Computed values

Ta_6 on hydroxylated α-Al2O3(0001) (15.3 bridging OH nm⁻²), energetically best arrangement flat on the substrate by r2SCAN+rVV10 (remark: may include a change of the surface itself; the flat form isn't level) => minimum Ta–Ta distance within the cluster 2.34 angstrom, minimum distance to surface O atoms 2.18 angstrom, overall charge state of the cluster from Bader charge analysis 0.56 e, Hirshfeld net spin population N↑ − N↓ of the cluster 0.1 Bohr magnetons, adhesion energy relative to the free cluster frozen in its supported geometry (positive = bound) 4.68 eV